r²SCAN gives a complex of a Ba dopant on a Hf site and a Zr dopant on a Hf site in monoclinic HfO₂ (space group P2₁/c) (charge state -2) an O Bader charge (one atom, 0.9 Å from the defect center) of -1.27 e, an O Bader charge (one atom, 2.4 Å from the defect center) of -1.29 e, an O Bader charge (one atom, 2.5 Å from the defect center) of -1.36 e, an O Bader charge (one atom, 2.6 Å from the defect center) of -1.29 e, a Hf Bader charge (one atom, 2.8 Å from the defect center) of 2.63 e and an O Bader charge (one atom, 2.8 Å from the defect center) of -1.36 e.